First-principles data

crystal & system & theory & Ta-N distance (bond that the reaction breaks) [Å] & Ta-N Mayer bond order (bond that the reaction breaks) & H-Si distance (bond that the reaction breaks) [Å] & H-Si Mayer bond order (bond that the reaction breaks) & Ta-Si distance (bond that the reaction forms) [Å] & Ta-Si Mayer bond order (bond that the reaction forms) \\
\hline
transition state (TS) of the gas-phase silylation Ta(N(CH3)2)5 + SiH2Cl2 → Ta(N(CH3)2)4(SiHCl2) + HN(CH3)2 & step 2 of 2 on the singlet surface & ωB97X-D3(BJ) & 2.51 & 0.32 & 2.58 & 0.11 & 3.46 & 0.25 \\